DFT results

monoclinic Ga₂(HPO₃)₃·4H₂O (P2₁) / DFT-r2SCAN / bulk over shear modulus: 1.62 / longitudinal sound speed: 4.60 km/s / transverse sound speed: 2.67 km/s / mean sound speed: 2.97 km/s / Debye temperature: 409 K / minimum lattice thermal conductivity: 1.2 W/(m K)
orthorhombic SrCu₄Ag (Cmmm) / DFT-r2SCAN (remark: metallic, and in good metals electrons carry most of the heat) / bulk over shear modulus: 2.64 / longitudinal sound speed: 4.21 km/s / transverse sound speed: 2.11 km/s / mean sound speed: 2.37 km/s / Debye temperature: 276 K / minimum lattice thermal conductivity: 0.72 W/(m K)
tetragonal Ti₃Cu₄ (I4/mmm) / DFT-r2SCAN (remark: metallic, and in good metals electrons carry most of the heat) / bulk over shear modulus: 2.18 / longitudinal sound speed: 5.91 km/s / transverse sound speed: 3.15 km/s / mean sound speed: 3.52 km/s / Debye temperature: 438 K / minimum lattice thermal conductivity: 1.2 W/(m K)
CaCu5-type ThIr₅ / DFT-r2SCAN (remark: metallic, and in good metals electrons carry most of the heat) / bulk over shear modulus: 2.55 / longitudinal sound speed: 4.64 km/s / transverse sound speed: 2.36 km/s / mean sound speed: 2.64 km/s / Debye temperature: 302 K / minimum lattice thermal conductivity: 0.77 W/(m K)
PtTe2 (R-3m) / r2SCAN+rVV10 (remark: metallic, and in good metals electrons carry most of the heat) / bulk over shear modulus: 2.10 / longitudinal sound speed: 2.68 km/s / transverse sound speed: 1.44 km/s / mean sound speed: 1.61 km/s / Debye temperature: 160 K / minimum lattice thermal conductivity: 0.34 W/(m K)
triclinic C₄H₅AgN₄S₂ (P-1) / r2SCAN+rVV10 / bulk over shear modulus: 2.81 / longitudinal sound speed: 2.87 km/s / transverse sound speed: 1.41 km/s / mean sound speed: 1.59 km/s / Debye temperature: 205 K / minimum lattice thermal conductivity: 0.60 W/(m K)
tetragonal YNiSiC (P4/nmm) / DFT-r2SCAN (remark: metallic, and in good metals electrons carry most of the heat) / bulk over shear modulus: 2.06 / longitudinal sound speed: 6.67 km/s / transverse sound speed: 3.62 km/s / mean sound speed: 4.04 km/s / Debye temperature: 494 K / minimum lattice thermal conductivity: 1.3 W/(m K)
orthorhombic MgAu₂Sn (Cmcm) / DFT-r2SCAN (remark: metallic, and in good metals electrons carry most of the heat) / bulk over shear modulus: 4.78 / longitudinal sound speed: 3.13 km/s / transverse sound speed: 1.27 km/s / mean sound speed: 1.43 km/s / Debye temperature: 158 K / minimum lattice thermal conductivity: 0.43 W/(m K)
monoclinic C₁₆H₂₀S₂Si₂ (P2₁/c) / r2SCAN+rVV10 / bulk over shear modulus: 1.74 / longitudinal sound speed: 3.72 km/s / transverse sound speed: 2.12 km/s / mean sound speed: 2.36 km/s / Debye temperature: 320 K / minimum lattice thermal conductivity: 0.92 W/(m K)
KTP-type thallium titanyl phosphate / DFT-r2SCAN / bulk over shear modulus: 1.69 / longitudinal sound speed: 5.44 km/s / transverse sound speed: 3.13 km/s / mean sound speed: 3.47 km/s / Debye temperature: 430 K / minimum lattice thermal conductivity: 1.1 W/(m K)
Sc6RhSn2 (P-62m) / DFT-r2SCAN (remark: metallic, and in good metals electrons carry most of the heat) / bulk over shear modulus: 2.30 / longitudinal sound speed: 4.98 km/s / transverse sound speed: 2.61 km/s / mean sound speed: 2.92 km/s / Debye temperature: 308 K / minimum lattice thermal conductivity: 0.71 W/(m K)
tetragonal CoRhAl₂ (P4/mmm) / DFT-r2SCAN (remark: metallic, and in good metals electrons carry most of the heat) / bulk over shear modulus: 1.59 / longitudinal sound speed: 7.09 km/s / transverse sound speed: 4.14 km/s / mean sound speed: 4.59 km/s / Debye temperature: 592 K / minimum lattice thermal conductivity: 1.6 W/(m K)
monoclinic Mn₂Pd₈In (C2/m) / DFT-r2SCAN (remark: metallic, and in good metals electrons carry most of the heat) / bulk over shear modulus: 2.85 / longitudinal sound speed: 4.67 km/s / transverse sound speed: 2.28 km/s / mean sound speed: 2.56 km/s / Debye temperature: 307 K / minimum lattice thermal conductivity: 0.83 W/(m K)
Ti8Mo2Ir (C2/m) / DFT-r2SCAN (remark: metallic, and in good metals electrons carry most of the heat) / bulk over shear modulus: 2.54 / longitudinal sound speed: 5.68 km/s / transverse sound speed: 2.89 km/s / mean sound speed: 3.23 km/s / Debye temperature: 381 K / minimum lattice thermal conductivity: 1.0 W/(m K)
BaAg2TiSe3S (P1) / r2SCAN+rVV10 / bulk over shear modulus: 2.74 / longitudinal sound speed: 3.36 km/s / transverse sound speed: 1.66 km/s / mean sound speed: 1.87 km/s / Debye temperature: 187 K / minimum lattice thermal conductivity: 0.42 W/(m K)
triclinic Ba₂LaGaSe₅ (P-1) / r2SCAN+rVV10 / bulk over shear modulus: 1.87 / longitudinal sound speed: 3.41 km/s / transverse sound speed: 1.91 km/s / mean sound speed: 2.12 km/s / Debye temperature: 202 K / minimum lattice thermal conductivity: 0.41 W/(m K)
rhombohedral Ta₂Co₃Au₂ (R-3m) / DFT-r2SCAN (remark: metallic, and in good metals electrons carry most of the heat) / bulk over shear modulus: 2.69 / longitudinal sound speed: 4.21 km/s / transverse sound speed: 2.10 km/s / mean sound speed: 2.36 km/s / Debye temperature: 284 K / minimum lattice thermal conductivity: 0.77 W/(m K)
tetragonal Y₂Pd₄Pt₂B (P4/mmm) / DFT-r2SCAN (remark: metallic, and in good metals electrons carry most of the heat) / bulk over shear modulus: 4.12 / longitudinal sound speed: 4.26 km/s / transverse sound speed: 1.82 km/s / mean sound speed: 2.06 km/s / Debye temperature: 242 K / minimum lattice thermal conductivity: 0.68 W/(m K)
rhombohedral Ba₂IrGe (R3m) / r2SCAN+rVV10 (remark: metallic, and in good metals electrons carry most of the heat) / bulk over shear modulus: 3.49 / longitudinal sound speed: 2.24 km/s / transverse sound speed: 1.02 km/s / mean sound speed: 1.15 km/s / Debye temperature: 103 K / minimum lattice thermal conductivity: 0.22 W/(m K)
hexagonal NdPdZn (P-62m) / DFT-r2SCAN (remark: metallic, and in good metals electrons carry most of the heat) / bulk over shear modulus: 3.13 / longitudinal sound speed: 3.85 km/s / transverse sound speed: 1.82 km/s / mean sound speed: 2.05 km/s / Debye temperature: 222 K / minimum lattice thermal conductivity: 0.55 W/(m K)
Sc2CS (R-3m) / DFT-r2SCAN / bulk over shear modulus: 1.35 / longitudinal sound speed: 8.50 km/s / transverse sound speed: 5.19 km/s / mean sound speed: 5.73 km/s / Debye temperature: 688 K / minimum lattice thermal conductivity: 1.7 W/(m K)
Pd3Pt2Sb (Cmmm) / DFT-r2SCAN (remark: metallic, and in good metals electrons carry most of the heat) / bulk over shear modulus: 4.58 / longitudinal sound speed: 4.16 km/s / transverse sound speed: 1.71 km/s / mean sound speed: 1.94 km/s / Debye temperature: 230 K / minimum lattice thermal conductivity: 0.67 W/(m K)
MoIrSi (Pnma) / DFT-r2SCAN (remark: metallic, and in good metals electrons carry most of the heat) / bulk over shear modulus: 2.02 / longitudinal sound speed: 6.07 km/s / transverse sound speed: 3.32 km/s / mean sound speed: 3.70 km/s / Debye temperature: 455 K / minimum lattice thermal conductivity: 1.2 W/(m K)
triclinic C₃H₁₄AgClN₆OS₃ (P-1) / r2SCAN+rVV10 / bulk over shear modulus: 2.15 / longitudinal sound speed: 3.67 km/s / transverse sound speed: 1.97 km/s / mean sound speed: 2.20 km/s / Debye temperature: 296 K / minimum lattice thermal conductivity: 0.87 W/(m K)